First-principles data

rev-vdW-DF2 run on adlayer of Cp on Mo(110), slab cell with a surface area of 1.75 nm² (remark: not checked against measurements) finished: adsorbate formation energy averaged over the layer, 4.0 nm⁻², with chemical potentials set by CH4(g) and H2(g) = 4.13 eV
LAK run on interstitial O in a stack of amorphous Al2O3 between Mo(110) electrodes with 6.2 more O per nm², 6.2 Å from the electrode's outer plane at interface 1, in the amorphous Al2O3, 8.9×10¹³ per cm² (remark: one site in one model) finished: charge state q(EF = EF,electrode) = -2 e, Bader electrons gained by the electrode from the defect = -0.90, Bader charge of the O atom = -1.73 e
r²SCAN+rVV10//rev-vdW-DF2 run on reaction Al(EtCp)Cl2* → AlCl2* + (EtCp)* on Al/Co-terminated CoAl(110) (remark: this method puts whole depositions too far uphill; the slab's lower magnetic state isn't used) finished: ΔE_rxn (species adsorbed separately) = 0.46 eV
r²SCAN ΔSCF on r²SCAN+rVV10 geometries run on hydroxyl-covered monoclinic HfO2(-111) with OH densities of 2.3 nm⁻² (terminal) and 2.3 nm⁻² (bridging), surface O atom (bonded to 2 Hf; 0.7 Å below the adsorbate-free surface's top heavy atom) beside the adsorbed product of the step O-H* + (O)2Hf(NEtMe)2* → (O)3Hf(NEtMe)* + HNEtMe (earlier: Hf(NEtMe)4 binds at O-H and loses NEtMe as HNEtMe, then the grafted group loses NEtMe as HNEtMe to another O-H), θ = 0.76 nm⁻² (remark: its lab check passed, but had no case like this; the product may have lower forms) finished: EB(O 1s) (adsorbate-free surface E_vac = 0, calibrated to one experimental line) = 534.31 eV, O 1s core-level shift with respect to the substrate line = -0.89 eV, ΔBE_initial(O 1s) vs. substrate peak = -0.95 eV, O 1s XPS shift due to final-state effects, measured from the substrate's own peak = 0.06 eV
detailed balance with unit sticking on rev-vdW-DF2 run on cyclo[C(CH2)CHCHCHCH] ring on Ni-terminated Ni2Si(100), δ phase, axes ordered b < a < c (remark: this method missed its lab check on binding energies) finished: log10 of the thermal desorption rate constant k_des in s⁻¹ at 200 °C = -10.8, log10 of the thermal desorption rate constant k_des in s⁻¹ at 300 °C = -5.8, log10 of the thermal desorption rate constant k_des in s⁻¹ at 400 °C = -2.3
HSE06 on r²SCAN geometries run on amorphous oxide of In and Ga in the atomic ratio 1:2, In atom (bonded to 5 O; 3.85 Å from the defect) at an O vacancy (charge +2; the missing O was bonded to 4 Ga; nearest metals Ga at 2.1 Å, Ga at 2.1 Å, Ga at 2.1 Å, Ga at 2.2 Å and Ga at 3.3 Å) (remark: such values missed their lab check, which had only other elements; a learned potential made the glass) finished: ¹¹⁵In quadrupolar coupling constant C_Q = -223 MHz
LC-ωPBE-D3(BJ)/SMD//B3LYP-D4 run on reaction of the F⁻ anion with Si(OSiH3)2F–OSiH3 (model compound for SiO2) that cleaves the Si–O linkage in water, 1 M etchant, 3 more waters treated explicitly, associative channel (remark: this method missed its lab check) finished: ΔG(separated reactants → adduct IM3) at 25 °C = 64.9 kJ/mol, ΔG_TS4 relative to the sum of the isolated reactants (Si-O scission, T = 25 °C) = 68.5 kJ/mol, Gibbs free energy change from the separated reactants to the product complex at 25 °C = 23.9 kJ/mol
LAK on r²SCAN geometries run on amorphous In-Ga-Zn-O (In:Ga:Zn = 5:1:6), In atom (bonded to 5 O at 2.12 to 2.18 Å), defect-free, melt-quenched sample 3 (remark: such values missed their lab check, which had only other elements; a learned potential made the glass) finished: ¹¹⁵In quadrupolar coupling constant C_Q = -161 MHz